Computed values

When a neutral P interstitial in Al3PAs2 in Cm (36-atom cell) is calculated with hybrid DFT (HSE06), the calculated widest gap near the Fermi level is 0.635 eV, the calculated gap between filled and empty levels is 0.574 eV, the net spin moment of the cell is 0.999 μB and the largest spin moment on one atom is 0.154 μB.
When SnWS2Te2 in P3m1 is calculated with DFT (PBEsol), the density of states within about 0.4 eV of the Fermi level is 0.410 states/eV per atom.